We ran transition-state theory on r2SCAN+rVV10 on the etch step (*Si)SiF3 → *SiF + SiF2(g) (SiF2 leaving; once the site has reacted with 2 F2) on Si(100)-(2×1), with one F on each dimer atom (1.18 nm² cell) (remark: this method missed its lab check on barriers; the products lie above the transition state) and found that its log10(k [s⁻¹]) of the activated step at 25 °C is -24.6, its log10(k [s⁻¹]) of the activated step at 250 °C is -8.4 and its log10(k [s⁻¹]) of the activated step at 600 °C is 0.2. When the etch step (*O)2SiF2 + HF(g) + H2O(g) → (*O)SiF3 + *OH + H2O(g) (HF breaking the Si-O back bond, with H2O as the proton's relay; once the site has reacted with 1 HF) on amorphous SiO$_{2}$ surface with 4.1 OH nm⁻² (initial Si site coordination: 2 F at 1.57/1.57 Å + 2 O at 1.61/1.61 Å, A$_{cell}$ = 1.45 nm²) is calculated with transition-state theory on ωB97M-V//r2SCAN+rVV10 (remark: r2SCAN+rVV10 missed its lab check on barriers; one patch of a glass that a learned potential made; one site of one small amorphous model; the surface is metastable, as it has a lower form), the base-10 logarithm of the forward rate constant in s⁻¹ at 25 °C, with the adsorbed state as the initial state is -2.4, the base-10 logarithm of the forward rate constant in s⁻¹ at 250 °C, with the adsorbed state as the initial state is 3.5 and the base-10 logarithm of the forward rate constant in s⁻¹ at 600 °C, with the adsorbed state as the initial state is 6.6.